{"compound": "transition state for O penetration into the Ru(10-10) surface", "system": "weakest-bound atom of a 4.3 atoms/nm² O adlayer (3 per supercell), between its preferred adsorption site and its preferred subsurface site in the top 2.15 Å, others still adsorbed", "method": "rev-vdW-DF2", "remark": "rough, as the saddle is mainly a motion of other atoms; the saddle leads to a state with another adatom moved", "vibrational frequency of O in the fixed host (lower of two modes across the path) [cm⁻¹]": 312, "vibrational frequency of O in the fixed host (higher of two modes across the path) [cm⁻¹]": 562}